DFT results

crystal; symmetry; method; Debye temperature from elastic constants [K]
ordered YSc2.5Al0.5N4; P4/mmm; r2SCAN meta-GGA; 806.4